Simulation summary

a parallel bilayer of WSe2 sliding from AbA BcB to AbA CaC stacking, under a vertical pressure of 1 GPa, sites lettered from the bottom, anions in capitals; optB86b-vdW (remark: not checked against measurements; sensitive to the choice of valence shells); Frenkel-Kontorova shear soliton energy 1.112 eV/nm; Frenkel-Kontorova tensile soliton energy 1.737 eV/nm; domain wall (DW) width (tensile type, Frenkel-Kontorova estimate) 5.46 nm
gas-phase reaction Ta(OMe)5 + H2 → TaH(OMe)4 + MeOH; PBE0-D3(BJ); size of the imaginary frequency along the reaction coordinate at the transition state 1078 cm^-1; TS H-H distance (bond cleaved) 1.027 angstrom; internuclear distance of the partially broken Ta-O bond in the activated complex 2.173 angstrom; length of the incipient O-H bond at the first-order saddle point 1.232 angstrom; length of the incipient Ta-H bond at the first-order saddle point 2.037 angstrom
Heusler ScNi2Sn (space group Fm-3m), r2SCAN structure; LAK; ballistic conductance per unit area across the (001) plane 0.498 ×10¹⁵ S/m²; ballistic conductance per unit area across the (110) plane 0.562 ×10¹⁵ S/m²; ballistic conductance per unit area across the (111) plane 0.594 ×10¹⁵ S/m²
adsorbate-free Rh(111), C atom (bonded to O and S) of intact adsorbed COS, coverage 1.01 per nm²; r2SCAN on r2SCAN+rVV10 geometries (remark: at best metastable, as a reacted form is lower); C Bader charge (ground state) 0.65 e; Bader charge on C in the core-hole state, including the charge of the hole -0.15 e; screening electrons gained by the adsorbate with the core hole (Bader count, which overstates charge transfer) 0.96
the reaction CH3CH(CH3)CH3* → CH3CH(CH2)CH3* + H* on Al-terminated Al3Ta(110); RPBE//rev-vdW-DF2; transition-state energy referenced to the vapor-phase reactant 1.98 eV
dissociation of adsorbed SiH3I into adsorbed SiH2I and H on Mo(111); RPBE//rev-vdW-DF2 (remark: it probably has a faster way to split; only an estimate, as no saddle converged; a reactant or product has no intact minimum); transition-state energy referenced to the vapor-phase reactant -1.36 eV
amorphous SiO2 with 4.1 OH per nm², reaction O-H* + Mo(cht)(CO)3 → O-Mo(CO)3(cht·H)* (Mo(cht)(CO)3 = tricarbonyl(cycloheptatriene)molybdenum) at a full inhibitor layer of bis(dimethylamino)dimethylsilane (bound by SiMe2(NMe2)2 + H* → SiC4H12N* + C2H7N; 2.1 per nm²), less one molecule per cell,, 1.45 nm² cell; HSE06-D3(BJ)//r2SCAN+rVV10 (remark: not checked against measurements; one patch of a glass that a learned potential made; the reference layer relaxed to a lower form; the slab has a lower form); ΔEr for forming the adsorbed products from the non-interacting reactants -0.22 eV
amorphous Al2O3 with 7.2 OH per nm², reaction [C2H5O]* + Mo(CO)6 → [C2H5O]Mo(CO)5* + CO at a full inhibitor layer of ethanol (bound by EtOH + OH* → C2H5O* + H2O; 5.4 per nm²), 1.11 nm² cell; rev-vdW-DF2//r2SCAN+rVV10 (remark: not checked against measurements; one patch of a glass that a learned potential made; the slab has a lower form); ETS − E(separated reactants) 1.38 eV; surface reaction barrier starting from the adsorbed state 1.86 eV; ΔEr for forming the adsorbed products from the non-interacting reactants 1.35 eV; net reaction energy with reactants and products at infinite separation 1.36 eV
N-substituted m-phase ZrO2 (P21/c) with an anion-site N fraction of 3.12% and a compensating O-vacancy fraction of 1.56%, clamped to the polar phase's (111) plane at -2% biaxial strain, in its own lowest orientation, Zr32O61N2 cell; r2SCAN+rVV10 (remark: the monoclinic phase is strongly distorted); calculated density 5.854 g cm⁻³; effective polar optical phonon frequency 317 cm^-1
V_O in a-Ga-Zn-O (Ga:Zn = 1:5), 150-atom sample no. 4; HSE06 + transition-state theory with r2SCAN prefactors (remark: a learned potential made the glass; not checked against measurements); Arrhenius activation energy of the defect diffusivity (q = +2, 100–400 °C) 1.44 eV; log10 of the diffusion pre-exponential factor D0 in cm²/s, charge state +2, 100 to 400 °C -0.8
AlN (aluminum nitride) (space group P63mc), N knock-on, wurtzite structure, bonded to 4 Al, 192-atom cell at 0 K, kicked along [-0.37 1 -0.63 0.32], 20° from pointing at a bonded neighbour, on a line that passes 0.7 Å from the Al atom 1.8 Å ahead, one trajectory after a recoil of 39.1 eV; RPBE on r2SCAN geometries (remark: not checked against measurements); stored energy E_stored of the displacement damage after structural relaxation 8.99 eV
otherwise clean GaP(001)-2×4 with mixed dimers, reaction H* + H* → H2(g) (recombinative desorption) at the two atoms of one dimer (Ga-H and P-H), 2.36 nm² cell; ωB97M-V//r2SCAN+rVV10 (remark: r2SCAN+rVV10 missed its lab check on barriers; a higher saddle may lie on the way; the surface rearranged as it relaxed); forward activation energy 1.66 eV; reverse activation barrier measured from the adsorbed final state 1.12 eV